AlMe2(OiPr) adsorbed on hydroxylated monoclinic HfO2(001), with 7.6 bridging OH per nm², coverage 0.95 × 10¹⁴ cm⁻², molecular state | r²SCAN+rVV10 | shortest O_ads–Hf_surf bond distance: 2.22 Å | shortest Al_ads–O_surf bond distance: 1.82 Å | largest-magnitude change in Al-O bond length on adsorption (signed): 0.132 Å | largest-magnitude change in Al-C bond length on adsorption (signed): 0.046 Å | largest-magnitude change in C-O bond length on adsorption (signed): 0.032 Å